| Formula | Symmetry | Case | Theory | Result | experiment |
|---|---|---|---|---|---|
| Ti4Mn4H | P4/mmm | double counting: fixed, kelvin: 600 | PBEsol+DMFT at 600 K with a fixed double counting | magnetic-ion character at the poorer band edge in DMFT, set to 0 if gapless or if a wide band determines the gap 0.0 % | - |
| tetragonal TaBO4 | I4_1/amd, tetragonal | - | PBE0 | calculated minimum direct energy gap 6.09 eV; ρ_calc 8.05 g/cm³; formation energy with respect to competing phases -63 meV atom⁻¹ | density = 7.86 g/cm³ (behierite) |
| monoclinic RhIrO4 | P2_1/c, monoclinic | - | DFT (r2SCAN) | calculated energy gap 0.00 eV | - |
| orthorhombic SrEuHf2O6 | Cmmm, orthorhombic | - | DFT (r2SCAN) | calculated energy gap 0.31 eV | - |
| hexagonal Cs3CuZn2As3 | P-62m, hexagonal | NSP calculation | r2SCAN+rVV10 | average volume per atom 29.4 Å^3/atom | - |
| orthorhombic Ni3Sb | - | - | DFT-PBE | heat of formation -0.13 eV atom⁻¹ | formation enthalpy = -75.3 kJ/mol (δ) |
| trigonal KMgBe3N3 | P-31m, trigonal | - | r2SCAN+rVV10 | heat of formation -0.85 eV atom⁻¹ | - |
| monoclinic Na3MoRh2As3 | P2_1/m, monoclinic | - | PET-OMAD, Reuss's bound at 300 K (on a structure that the potential relaxed and DFT didn't) | MLFF Reuss bound on the bulk modulus at T = 300 K 39 GPa | - |